Calculated properties

Q: What does RPBE give for Ir on Al's site in L12 Al3Sc (Pm-3m) (remark: not checked against measurements)?
A: The lowest principal value of the force dipole tensor (positive when it dilates the crystal) is -3.8 eV, the middle principal value of the elastic dipole tensor Pij (positive = expands the crystal) is -1.2 eV and the largest eigenvalue of the defect force-dipole tensor (positive when the defect expands the lattice) is -1.2 eV.

Task: estimate the r2SCAN-D4/SMD//B3LYP-D4 result for the hydrolytic cleavage of the Si-Si bond of SiH(SiH3)2-SiH3 in liquid water (cluster model for Si) (3 further explicit waters, in pure water, direct path with no adduct) (remark: this method missed its lab check; the change with temperature is unreliable).
Answer: log10 k (Eyring, per bond, k in s⁻¹, 80 °C, pure water) -8.7 and log10 k (Eyring, per bond, k in s⁻¹, 160 °C, pure water) -6.1

Q: What does HSE06 give for an O vacancy with added S near the interface of amorphous SiO2 on amorphous InGaZnO4 (0.8 Å into the amorphous InGaZnO4 from interface 1) (remark: one site in one model; a lower structure may be missing; not checked against measurements)?
A: The sulfur binding energy (positive when bound, relative to the free atom) for a charge-conserving reaction at q = +2 is 2.12 eV and the sulfur binding energy (positive when bound, relative to the free atom) for EF at the bottom of the conduction band of amorphous InGaZnO4 is 3.76 eV.

Task: estimate the transition-state theory on r2SCAN+rVV10 result for the etch step (*CH2)(*O)2SiF + H2O(g) → (*CH2)(*O)SiF(OH) + *OH (H2O breaking the Si-O back bond; CH2 in place of one of the site's O neighbours) on hydroxylated α-cristobalite SiO2(101) (4.9 OH/nm², single silanols) (1.63 nm² cell) (remark: this method missed its lab check on barriers; a higher saddle may lie on the way).
Answer: log10 reaction rate (s⁻¹ per free site, from gas, 1 Torr, 25 °C) -16.4, log10 reaction rate (s⁻¹ per free site, from gas, 1 Torr, 250 °C) -8.7, log10 reaction rate (s⁻¹ per free site, from gas, 1 Torr, 600 °C) -4.5, decadic logarithm of the barrier-crossing rate constant in s⁻¹ from the adsorbed state at 25 °C -16.3, decadic logarithm of the barrier-crossing rate constant in s⁻¹ from the adsorbed state at 250 °C -4.4 and decadic logarithm of the barrier-crossing rate constant in s⁻¹ from the adsorbed state at 600 °C 1.8

Task: estimate the optB88-vdW//rev-vdW-DF2 result for the reaction Ti(CH3NCH2)(N(CH3)2)* → Ti(N(CH3)2)* + CH3NCH2* on Si-terminated C49-TiSi2(021) (axes a < c < b) (remark: the same calculation in rev-vdW-DF2 missed its lab check).
Answer: activation energy (Ea) relative to the adsorbed reactant state 0.92 eV

Task: estimate the r2SCAN result for a Zn atom (bonded to 4 O and 1 H; to 4 O without the defect; 1.86 Å from the defect) at interstitial H (charge -1; as H on metal; nearest metals Zn at 1.6 Å, Zn at 1.9 Å, Zn at 2.1 Å, Zn at 2.3 Å and Zn at 3.0 Å) in amorphous indium gallium zinc oxide with an atomic ratio of In:Ga:Zn = 2:1:3 (remark: such values missed their lab check; a learned potential made the glass; usually not the lowest form at this charge).
Answer: ⁶⁷Zn quadrupolar coupling constant C_Q 15.8 MHz and quadrupole asymmetry parameter η 0.47

Q: What does scalar-relativistic PBE0 give for a free pair of neutral scandium and thallium atoms (lowest electronic state found, relative to the separate atoms) (remark: not checked against measurements)?
A: The energy relative to the separated atoms at R = 0.3 Å is 9607.7 eV, the energy relative to the separated atoms at R = 0.35 Å is 6450.6 eV, the energy relative to the separated atoms at R = 0.4 Å is 4437.6 eV, the energy relative to the separated atoms at R = 0.45 Å is 3137.3 eV, the energy relative to the separated atoms at R = 0.5 Å is 2284.7 eV and the energy relative to the separated atoms at R = 0.6 Å is 1289.0 eV.

Q: What does LAK on r2SCAN geometries give for an O atom (neighbours Ga at 1.98 Å (which has 6 O), In at 2.06 Å (5 O), In at 2.09 Å (5 O); 3.71 Å from the defect) at an O vacancy holding one H (charge +1; as H on metal; the missing O was bonded to 1 In, 1 Ga and 2 Zn; nearest metals Zn at 1.9 Å, Zn at 2.0 Å, Ga at 2.9 Å, Ga at 3.0 Å and In at 3.7 Å) in amorphous indium gallium zinc oxide with an atomic ratio of In:Ga:Zn = 4:2:3 (remark: such values missed their lab check; a learned potential made the glass; includes a lasting rearrangement of the glass)?
A: The C_Q(¹⁷O) is 5.29 MHz and the quadrupole asymmetry parameter η is 0.69.

Q: What does r2SCAN on r2SCAN+rVV10 geometries give for a C atom (bonded to 2 H, C and Ru; one of 2 alike) of intact adsorbed tricarbonyl(2,3-dimethylbutadiene)ruthenium on pristine TiN(100) (coverage 0.86 per nm²) (remark: the hole is probably overscreened in this small cell; a charge-transfer final state, so the main line may lie higher)?
A: The Bader charge of C with the core hole (hole charge included) is -1.21 e and the number of electrons gained by the adsorbate on core-hole formation from Bader analysis, which overestimates the charge transfer is 0.80.

Q: What does RPBE//r2SCAN+rVV10 give for the etch step (*Si)GeI3 + H(g) → *Si• + GeHI3(g) (H• breaking the last Ge-Si back bond, from the Ge side) on Si(111), with one H on each top Si atom (1.15 nm² cell) (remark: not checked against measurements; its electronic state is in doubt)?
A: The reaction energy from the separated reactants to the adsorbed products, before desorption is -1.18 eV and the desorption energy of the product molecule is -0.28 eV.

Q: What does rev-vdW-DF2 give for SiCl(CH3)3 adsorbed on the W (110) facet?
A: The shortest adsorbate-to-substrate Cl–W bond distance is 2.66 angstrom, the longest C–Si bond in the adsorbed species is 1.87 angstrom and the d(Si–Cl) in the adsorbate is 2.17 angstrom.

Task: estimate the DD-PBE0 result for F_O in a-InGaZnO4 (cooling rate 270 K/ps) (at an O site originally bonded to Ga at 1.90 Å, Ga at 2.04 Å, In at 2.12 Å, In at 2.30 Å, Fermi level at the conduction band minimum, against ½F2 and ½O2) (remark: a learned potential made the glass; not checked against measurements; one site in one model).
Answer: E_f (q = +1) -0.42 eV and E_f (q = -1) 0.64 eV